two-layer pseudowollastonite (CaO3Si) in C2/c, no. 15, temperature: 300; Boltzmann equation in PET-MAD, on a structure that the potential relaxed and DFT didn't; proportion of lattice thermal conductivity due to interband phonon tunnelling at 300 K (Boltzmann transport, machine-learned interatomic potential): 46.67 %; Γ_4ph/Γ_total of heat-carrying modes (300 K, BTE, ML potential): 13.7 %; Λ_50 at 300 K (phonon BTE, MLIP): 6.1 nm; lattice thermal conductivity κ_a at 300 K (Boltzmann transport, ML potential): 1.55 W/(m·K); MLIP-BTE κ_l ∥ b at 300 K: 1.39 W/(m·K); lattice thermal conductivity along [001] at 300 K obtained by solving the BTE with MLIP force constants: 1.60 W/(m·K); vs measured: CaO3Si (wollastonite, P-1): thermal conductivity 4.03 W/(m K) (polycrystal, 298 K, average over crystal orientations), thermal conductivity 4.03 W/(m K) (polycrystal, 298 K)
Al4GeO8 in C2/m, temperature: 300; Boltzmann equation in PET-MAD, on a structure that the potential relaxed and DFT didn't; proportion of lattice thermal conductivity due to interband phonon tunnelling at 300 K (Boltzmann transport, machine-learned interatomic potential): 2.08 %; Γ_4ph/Γ_total of heat-carrying modes (300 K, BTE, ML potential): 3.1 %; Λ_50 at 300 K (phonon BTE, MLIP): 46.7 nm; lattice thermal conductivity κ_a at 300 K (Boltzmann transport, ML potential): 15.62 W/(m·K); MLIP-BTE κ_l ∥ b at 300 K: 41.11 W/(m·K); lattice thermal conductivity along [001] at 300 K obtained by solving the BTE with MLIP force constants: 20.67 W/(m·K)
SZn in F-43m, no. 216, temperature: 300; Boltzmann equation in PET-MAD, on a structure that the potential relaxed and DFT didn't; proportion of lattice thermal conductivity due to interband phonon tunnelling at 300 K (Boltzmann transport, machine-learned interatomic potential): 1.21 %; Γ_4ph/Γ_total of heat-carrying modes (300 K, BTE, ML potential): 24.4 %; Λ_50 at 300 K (phonon BTE, MLIP): 401.7 nm; lattice thermal conductivity κ_a at 300 K (Boltzmann transport, ML potential): 43.45 W/(m·K); MLIP-BTE κ_l ∥ b at 300 K: 43.45 W/(m·K); lattice thermal conductivity along [001] at 300 K obtained by solving the BTE with MLIP force constants: 43.45 W/(m·K); vs measured: thermal conductivity 26.6 W/(m K) (cubic, single crystal, 298 K), thermal conductivity 0.27 W/(cm K) (cubic, 300 K)
Mg2N2Zn in I4/mmm, no. 139, temperature: 300; Boltzmann equation in PET-MAD, on a structure that the potential relaxed and DFT didn't; proportion of lattice thermal conductivity due to interband phonon tunnelling at 300 K (Boltzmann transport, machine-learned interatomic potential): 0.43 %; Γ_4ph/Γ_total of heat-carrying modes (300 K, BTE, ML potential): 6.1 %; Λ_50 at 300 K (phonon BTE, MLIP): 69.7 nm; lattice thermal conductivity κ_a at 300 K (Boltzmann transport, ML potential): 37.90 W/(m·K); MLIP-BTE κ_l ∥ b at 300 K: 37.90 W/(m·K); lattice thermal conductivity along [001] at 300 K obtained by solving the BTE with MLIP force constants: 46.06 W/(m·K)
zinc blende AsIn, temperature: 300, grain: 20; Boltzmann equation in PET-MAD, on a structure that the potential relaxed and DFT didn't; proportion of lattice thermal conductivity due to interband phonon tunnelling at 300 K (Boltzmann transport, machine-learned interatomic potential): 1.16 %; Γ_4ph/Γ_total of heat-carrying modes (300 K, BTE, ML potential): 19.5 %; Λ_50 at 300 K (phonon BTE, MLIP): 448.3 nm; lattice thermal conductivity κ_a at 300 K (Boltzmann transport, ML potential): 23.73 W/(m·K); MLIP-BTE κ_l ∥ b at 300 K: 23.73 W/(m·K); lattice thermal conductivity along [001] at 300 K obtained by solving the BTE with MLIP force constants: 23.73 W/(m·K); vs measured: thermal conductivity 27.3 W/(m K) (cubic, 300 K), thermal conductivity 26.8 W/(m K) (polycrystal)
CuInMgTe3 in C222_1, no. 20, temperature: 300; Boltzmann equation in PET-MAD, on a structure that the potential relaxed and DFT didn't; proportion of lattice thermal conductivity due to interband phonon tunnelling at 300 K (Boltzmann transport, machine-learned interatomic potential): 1.18 %; Γ_4ph/Γ_total of heat-carrying modes (300 K, BTE, ML potential): 16.4 %; Λ_50 at 300 K (phonon BTE, MLIP): 195.9 nm; lattice thermal conductivity κ_a at 300 K (Boltzmann transport, ML potential): 6.29 W/(m·K); MLIP-BTE κ_l ∥ b at 300 K: 8.78 W/(m·K); lattice thermal conductivity along [001] at 300 K obtained by solving the BTE with MLIP force constants: 8.59 W/(m·K)
GeK2O5Ti in P4/nmm, no. 129, temperature: 300; Boltzmann equation in PET-MAD, on a structure that the potential relaxed and DFT didn't; proportion of lattice thermal conductivity due to interband phonon tunnelling at 300 K (Boltzmann transport, machine-learned interatomic potential): 17.06 %; Γ_4ph/Γ_total of heat-carrying modes (300 K, BTE, ML potential): 12.7 %; Λ_50 at 300 K (phonon BTE, MLIP): 6.0 nm; lattice thermal conductivity κ_a at 300 K (Boltzmann transport, ML potential): 3.11 W/(m·K); MLIP-BTE κ_l ∥ b at 300 K: 3.11 W/(m·K); lattice thermal conductivity along [001] at 300 K obtained by solving the BTE with MLIP force constants: 2.15 W/(m·K)
BaP2Sn2 in R-3m, no. 166, temperature: 300; Boltzmann equation in PET-MAD, on a structure that the potential relaxed and DFT didn't; proportion of lattice thermal conductivity due to interband phonon tunnelling at 300 K (Boltzmann transport, machine-learned interatomic potential): 1.21 %; Γ_4ph/Γ_total of heat-carrying modes (300 K, BTE, ML potential): 22.9 %; Λ_50 at 300 K (phonon BTE, MLIP): 34.6 nm; lattice thermal conductivity κ_a at 300 K (Boltzmann transport, ML potential): 7.43 W/(m·K); MLIP-BTE κ_l ∥ b at 300 K: 7.43 W/(m·K); lattice thermal conductivity along [001] at 300 K obtained by solving the BTE with MLIP force constants: 3.32 W/(m·K)
Ba2Ge2N6Sr3 in C2/c, no. 15, temperature: 300; Boltzmann equation in PET-MAD, on a structure that the potential relaxed and DFT didn't; proportion of lattice thermal conductivity due to interband phonon tunnelling at 300 K (Boltzmann transport, machine-learned interatomic potential): 22.00 %; Γ_4ph/Γ_total of heat-carrying modes (300 K, BTE, ML potential): 8.0 %; Λ_50 at 300 K (phonon BTE, MLIP): 6.9 nm; lattice thermal conductivity κ_a at 300 K (Boltzmann transport, ML potential): 1.67 W/(m·K); MLIP-BTE κ_l ∥ b at 300 K: 1.43 W/(m·K); lattice thermal conductivity along [001] at 300 K obtained by solving the BTE with MLIP force constants: 1.51 W/(m·K)
AgGaSe4Zn2 in I-42m, no. 121, temperature: 300; Boltzmann equation in PET-MAD, on a structure that the potential relaxed and DFT didn't; proportion of lattice thermal conductivity due to interband phonon tunnelling at 300 K (Boltzmann transport, machine-learned interatomic potential): 3.79 %; Γ_4ph/Γ_total of heat-carrying modes (300 K, BTE, ML potential): 18.1 %; Λ_50 at 300 K (phonon BTE, MLIP): 54.2 nm; lattice thermal conductivity κ_a at 300 K (Boltzmann transport, ML potential): 3.19 W/(m·K); MLIP-BTE κ_l ∥ b at 300 K: 3.19 W/(m·K); lattice thermal conductivity along [001] at 300 K obtained by solving the BTE with MLIP force constants: 2.82 W/(m·K)
O6Sn2Ti in P4_2/mnm, no. 136, temperature: 300; Boltzmann equation in PET-MAD, on a structure that the potential relaxed and DFT didn't; proportion of lattice thermal conductivity due to interband phonon tunnelling at 300 K (Boltzmann transport, machine-learned interatomic potential): 2.44 %; Γ_4ph/Γ_total of heat-carrying modes (300 K, BTE, ML potential): 3.8 %; Λ_50 at 300 K (phonon BTE, MLIP): 54.1 nm; lattice thermal conductivity κ_a at 300 K (Boltzmann transport, ML potential): 18.62 W/(m·K); MLIP-BTE κ_l ∥ b at 300 K: 18.62 W/(m·K); lattice thermal conductivity along [001] at 300 K obtained by solving the BTE with MLIP force constants: 20.16 W/(m·K)
beta-NNbO, temperature: 300; Boltzmann equation in PET-MAD, on a structure that the potential relaxed and DFT didn't; proportion of lattice thermal conductivity due to interband phonon tunnelling at 300 K (Boltzmann transport, machine-learned interatomic potential): 2.11 %; Γ_4ph/Γ_total of heat-carrying modes (300 K, BTE, ML potential): 2.5 %; Λ_50 at 300 K (phonon BTE, MLIP): 46.3 nm; lattice thermal conductivity κ_a at 300 K (Boltzmann transport, ML potential): 17.66 W/(m·K); MLIP-BTE κ_l ∥ b at 300 K: 18.72 W/(m·K); lattice thermal conductivity along [001] at 300 K obtained by solving the BTE with MLIP force constants: 19.54 W/(m·K)
HgLu2O4 in C2/m, no. 12, temperature: 300, grain: 20; Boltzmann equation in PET-MAD, on a structure that the potential relaxed and DFT didn't; proportion of lattice thermal conductivity due to interband phonon tunnelling at 300 K (Boltzmann transport, machine-learned interatomic potential): 6.55 %; Γ_4ph/Γ_total of heat-carrying modes (300 K, BTE, ML potential): 7.7 %; Λ_50 at 300 K (phonon BTE, MLIP): 35.7 nm; lattice thermal conductivity κ_a at 300 K (Boltzmann transport, ML potential): 5.42 W/(m·K); MLIP-BTE κ_l ∥ b at 300 K: 4.54 W/(m·K); lattice thermal conductivity along [001] at 300 K obtained by solving the BTE with MLIP force constants: 4.83 W/(m·K)
Ga4TiO8 in C2/m, temperature: 300; Boltzmann equation in PET-MAD, on a structure that the potential relaxed and DFT didn't; proportion of lattice thermal conductivity due to interband phonon tunnelling at 300 K (Boltzmann transport, machine-learned interatomic potential): 7.84 %; Γ_4ph/Γ_total of heat-carrying modes (300 K, BTE, ML potential): 9.7 %; Λ_50 at 300 K (phonon BTE, MLIP): 18.1 nm; lattice thermal conductivity κ_a at 300 K (Boltzmann transport, ML potential): 3.70 W/(m·K); MLIP-BTE κ_l ∥ b at 300 K: 13.52 W/(m·K); lattice thermal conductivity along [001] at 300 K obtained by solving the BTE with MLIP force constants: 4.70 W/(m·K)
MgO in Fm-3m, no. 225, temperature: 300; Boltzmann equation in PET-OMat, on a structure that the potential relaxed and DFT didn't; proportion of lattice thermal conductivity due to interband phonon tunnelling at 300 K (Boltzmann transport, machine-learned interatomic potential): 0.60 %; Γ_4ph/Γ_total of heat-carrying modes (300 K, BTE, ML potential): 12.0 %; Λ_50 at 300 K (phonon BTE, MLIP): 34.2 nm; lattice thermal conductivity κ_a at 300 K (Boltzmann transport, ML potential): 44.57 W/(m·K); MLIP-BTE κ_l ∥ b at 300 K: 44.57 W/(m·K); lattice thermal conductivity along [001] at 300 K obtained by solving the BTE with MLIP force constants: 44.57 W/(m·K); vs measured: thermal conductivity 37.7 W/(m K) (298 K), thermal conductivity 37.7 W/(m K) (cubic, 311 K)
Ga4Sb4TeZn in R3m, no. 160, temperature: 300; Boltzmann equation in PET-MAD, on a structure that the potential relaxed and DFT didn't; proportion of lattice thermal conductivity due to interband phonon tunnelling at 300 K (Boltzmann transport, machine-learned interatomic potential): 0.83 %; Γ_4ph/Γ_total of heat-carrying modes (300 K, BTE, ML potential): 12.2 %; Λ_50 at 300 K (phonon BTE, MLIP): 509.9 nm; lattice thermal conductivity κ_a at 300 K (Boltzmann transport, ML potential): 21.98 W/(m·K); MLIP-BTE κ_l ∥ b at 300 K: 21.98 W/(m·K); lattice thermal conductivity along [001] at 300 K obtained by solving the BTE with MLIP force constants: 19.55 W/(m·K)